Computed values

| compound | symmetry | functional | mean hole mass [mₑ] |
|---|---|---|---|
| BiICl2 | P-1 | r²SCAN, averaged at 300 K | 1.86 |
| cubic PbZrO3 | Pm-3m | r²SCAN+rVV10, averaged at 300 K | 1.61 |
| CsLiWO4 | F-43m | r²SCAN, averaged at 300 K | 3.85 |
| KIF6 | R-3 | r²SCAN, averaged at 300 K | 6.76 |